| Crystal | Space group | Theory | States at the Fermi level per eV per atom of its element (Ca 3d) | States at the Fermi level per eV per atom of its element (Ir 5d) | States at the Fermi level per eV per atom of its element (Zn 3d) | States at the Fermi level per eV per atom of its element (Ge 4s) | States at the Fermi level per eV per atom of its element (Ge 4p) |
|---|---|---|---|---|---|---|---|
| ZnIr3Ca2Ge4 | P-4m2, no. 115 | r2SCAN | 0.40 | 0.67 | 0.019 | 0.034 | 0.45 |